Formula; Case; Functional; Remark; Average interatomic distance in the bonds that stretch [Å]
hydroxyl-covered (0001) face of alpha-Al2O3 with 15.3 bridged OH groups/nm²; band of the O-H stretch of OH bonded to two Al (one mode per cell) at the reacting site after the step O-H* + SiH3(NSi2H6) → O-SiH3* + disilazane, computational cell 1.4 nm² in area; PBEsol; the product may have lower forms; 0.975